Computed values

When Cu₂GeS₂Se (space group Imm2) is calculated with PBEsol, the ΔE_f is -0.33 eV/atom.
We ran MACE-MPA-0 (machine-learned potential) on BeCu2GeTe4 (space group I-42m) and found that its ΔE_f is -0.17 eV/atom.
We ran PBEsol on BaSrPtGe (space group R3m) and found that its ΔE_f is -0.71 eV/atom.
When L21 TiPd₂In is calculated with LAK, the ΔE_f is -0.51 eV/atom.